First-principles data

Calculations on Br substituting for S in Y4SeS2 (space group R-3m, No. 166) (1 of 8 replaced) with r2SCAN+SOC yield a substitution energy of 2.4 eV.